Computed values

Formula  System  Theory  Remark  Result
N_O substitution in the TiN(111)/amorphous HfO₂/TiN(111) sandwich containing 5.2 extra O per nm²  1.3 Å from the electrode's outer plane at interface 1, at a site bonded to 1 Hf + 3 Ti, 8.6×10¹³ per cm²  GGA-PBEsol  one site in one model; includes a wider rearrangement of the stack; not checked against measurements  E_f(E_F,electrode) relative to molecular N₂ and molecular O₂ 0.41 eV
O vacancy (V_O) in an MIM stack of monoclinic ZrO₂(010) with TiN(001) electrodes, 5.5 more O atoms/nm²  6.7 Å from the electrode's outer plane at interface 1, in the monoclinic ZrO2, at a site bonded to 3 Zr, 9.2×10¹³ per cm²  LAK  one site in one model; a lone defect's would differ; not checked against measurements  E_form (E_F = electrode Fermi level, μ referenced to molecular O₂) 5.70 eV; energy change for transferring the O from this site into the electrode in place of an inner N, which shifts towards or into the interface (negative when favourable) 5.01 eV; ΔE_scav for O from this site into a N vacancy already present in the electrode (< 0 favourable) 0.97 eV; energy cost of taking O from this site to the nearer interface (negative = energy gain) 3.84 eV